Q: What does HSE06 give for Ni on Y's site in cubic Y2O3 in Ia-3 (charge 0, spin 1/2, on the Y site with 6 O at a mean 2.28 Å, about Ci symmetry, nucleus: O with 3 Y at 2.20 to 2.25 Å and 1 Ni at 2.33 Å, 2.33 Å from the atom with the most spin, mean of 2 alike)?
A: The ¹⁷O principal hyperfine coupling constant (smallest in magnitude) is -23.1 MHz, the intermediate-magnitude principal value of the ¹⁷O hyperfine tensor is -23.3 MHz, the ¹⁷O principal hyperfine coupling constant (largest in magnitude) is -57.3 MHz and the core-polarization contribution to the ¹⁷O isotropic hyperfine coupling constant is 8.77 MHz.

Q: What does HSE06 give for a Na-for-Al substitution in α-Al2O3 in R-3c (charge -1, spin 1/2, about C1 symmetry, nucleus: O with 4 Al at 1.87 to 2.00 Å, 2.78 Å from the atom with the most spin)?
A: The ¹⁷O principal hyperfine coupling constant (smallest in magnitude) is 0.58 MHz, the intermediate-magnitude principal value of the ¹⁷O hyperfine tensor is 0.60 MHz, the ¹⁷O principal hyperfine coupling constant (largest in magnitude) is -9.59 MHz and the core-polarization contribution to the ¹⁷O isotropic hyperfine coupling constant is 2.59 MHz.

Task: estimate the HSE06 result for a Ti-for-Hf substitution in zircon-type HfSiO4 (charge -2, spin 1, about Cs symmetry, nucleus: O with 1 Si at 1.60 Å, 1 Hf at 2.12 Å and 1 Ti at 2.12 Å, 2.12 Å from the atom with the most spin).
Answer: ¹⁷O principal hyperfine coupling constant (smallest in magnitude) 5.12 MHz, intermediate-magnitude principal value of the ¹⁷O hyperfine tensor 5.38 MHz, ¹⁷O principal hyperfine coupling constant (largest in magnitude) 5.59 MHz and core-polarization contribution to the ¹⁷O isotropic hyperfine coupling constant 0.19 MHz

Q: What does HSE06 give for a Sc–Al defect pair (Sc_Mg–Al_Mg) in MgO in Fm-3m (charge +1, spin 1/2, about C2v symmetry, nucleus: O with 6 Mg at 2.08 to 2.13 Å, 3.62 Å from the atom with the most spin, mean of 4 alike)?
A: The ¹⁷O principal hyperfine coupling constant (smallest in magnitude) is -6.79 MHz, the intermediate-magnitude principal value of the ¹⁷O hyperfine tensor is -6.86 MHz, the ¹⁷O principal hyperfine coupling constant (largest in magnitude) is -8.04 MHz and the core-polarization contribution to the ¹⁷O isotropic hyperfine coupling constant is 0.01 MHz.

Q: What does HSE06 give for a Li–Sn defect pair (Li_i–Sn_Si) in alpha-quartz SiO2 in P3_221 (charge 0, spin 1/2, about C1 symmetry, nucleus: O with 1 Si at 1.60 Å, 1 Li at 1.83 Å and 1 Sn at 2.11 Å, 2.11 Å from the atom with the most spin)?
A: The ¹⁷O principal hyperfine coupling constant (smallest in magnitude) is -103 MHz, the intermediate-magnitude principal value of the ¹⁷O hyperfine tensor is -104 MHz, the ¹⁷O principal hyperfine coupling constant (largest in magnitude) is -183 MHz and the core-polarization contribution to the ¹⁷O isotropic hyperfine coupling constant is 20.2 MHz.

Q: What does HSE06 give for a Pb-for-Zr substitution in baddeleyite (ZrO2) (charge +1, spin 1/2, about C1 symmetry, nucleus: O with 1 Pb at 2.09 Å and 2 Zr at 2.09 to 2.14 Å, 2.73 Å from the atom with the most spin)?
A: The ¹⁷O principal hyperfine coupling constant (smallest in magnitude) is 1.66 MHz, the intermediate-magnitude principal value of the ¹⁷O hyperfine tensor is 1.81 MHz, the ¹⁷O principal hyperfine coupling constant (largest in magnitude) is -12.2 MHz and the core-polarization contribution to the ¹⁷O isotropic hyperfine coupling constant is 3.73 MHz.

Q: What does HSE06 give for a Ta–N defect pair (Ta_Hf–N_O) in HfZrO4 in Pc (polar orthorhombic phase, Hf and Zr in alternate (001) planes, charge -1, spin 1/2, on the O site with 2 Hf and 2 Zr at a mean 2.19 Å, about C1 symmetry, nucleus: O with 1 Hf at 2.01 Å, 1 Ta at 2.14 Å and 1 Zr at 2.15 Å, 2.14 Å from the atom with the most spin)?
A: The ¹⁷O principal hyperfine coupling constant (smallest in magnitude) is 2.92 MHz, the intermediate-magnitude principal value of the ¹⁷O hyperfine tensor is 4.26 MHz, the ¹⁷O principal hyperfine coupling constant (largest in magnitude) is -5.87 MHz and the core-polarization contribution to the ¹⁷O isotropic hyperfine coupling constant is 1.04 MHz.

Task: estimate the HSE06 result for a Zr–Li defect pair (Zr_Ga–Li_Ga) in β-Ga2O3 in C2/m (charge 0, spin 1/2, on the Ga site with 4 O at a mean 1.84 Å and the Ga site with 6 O at a mean 2.00 Å, about C1 symmetry, nucleus: O with 3 Ga at 1.85 to 2.00 Å, 2.49 Å from the atom with the most spin).
Answer: ¹⁷O principal hyperfine coupling constant (smallest in magnitude) -10.9 MHz, intermediate-magnitude principal value of the ¹⁷O hyperfine tensor -11.0 MHz, ¹⁷O principal hyperfine coupling constant (largest in magnitude) -81.7 MHz and core-polarization contribution to the ¹⁷O isotropic hyperfine coupling constant 19.9 MHz